First-principles data

a free-standing (011) film of 8 cation layers cut from polar orthorhombic (Pca21) HfO2 (polar axis c, with 3 × (O added as a peroxide) on each face per 37 Å² cell) was studied in r2SCAN+rVV10 (remark: not checked against measurements), where its mean M–(μ_3-O) bond distance on the face with positive bound charge equals 2.06 Å, its average Bader charge of 3-fold coordinated O on the positive polar surface equals -1.29 e, its mean bond length of peroxide O bound to 1 cation (at the polarization's positive face) equals 2.02 Å, its mean Bader charge of peroxide O bound to 1 cation (at the polarization's positive face) equals -0.53 e, its mean bond length of peroxide O bound to 2 cations (at the polarization's positive face) equals 2.21 Å and its mean Bader charge of peroxide O bound to 2 cations (at the polarization's positive face) equals -0.68 e.